Calculated properties

Within PBEsol, Ca6HfSe5S3 (Fmm2) is found to have a formation energy of -1.95 eV per atom.
Within MACE-MPA-0 (machine-learned potential), tetragonal CrMnAl (I4mm) is found to have a formation energy of -0.24 eV per atom.
cubic BaPdSn (P2_13) was studied in AM05 (remark: doubtful: it includes the strain energy of another functional's geometry), where its formation energy equals -0.74 eV per atom.
orthorhombic In2Au4BiSb (Amm2) was studied in rMS-RPBEl (remark: doubtful: it includes the strain energy of another functional's geometry), where its formation energy equals -0.15 eV per atom.
Within HSE06, tetragonal La4YAu5 (P4/mmm) (remark: doubtful: it includes the strain energy of another functional's geometry) is found to have a formation energy of -0.81 eV per atom.
Within PET-OMAD-S+D3(BJ) (machine-learned potential), triclinic MgLiCuSiSTe3 (P1) is found to have a formation energy of -0.50 eV per atom.
triclinic SiCO4 (P1) was studied in r²SCAN, where its formation energy equals -1.93 eV per atom.
Within r²SCAN, monoclinic In4Ga2Sb5P (C2) is found to have a formation energy of 0.00 eV per atom.
Within HSE06, orthorhombic UReB4 (Cmmm) (remark: doubtful: it includes the strain energy of another functional's geometry) is found to have a formation energy of -0.62 eV per atom.
orthorhombic ordered Ba0.5Sr0.5PtPb3 (Amm2) was studied in HSE06, where its formation energy equals -0.51 eV per atom.
orthorhombic Mo6C2AsP (Amm2) was studied in HSE06, where its formation energy equals -0.17 eV per atom.
Within r²SCAN, monoclinic Ti2NbCo4Ag (P2/m) (remark: doubtful) is found to have a formation energy of -0.14 eV per atom.
monoclinic Ba2InTe4 (P2_1/m) was studied in HSE06 (remark: doubtful: it includes the strain energy of another functional's geometry), where its formation energy equals -1.32 eV per atom.
Within vdW-DF-cx, tetragonal OsAl2B2 (P4/mbm) (remark: doubtful: it includes the strain energy of another functional's geometry) is found to have a formation energy of -0.25 eV per atom.
MnIr3 (P63/mmc) was studied in PBEsol (remark: not the ground state), where its formation energy equals -0.14 eV per atom.
ZrTiI4 (Cm) was studied in r²SCAN+D3(BJ), where its formation energy equals -1.18 eV per atom.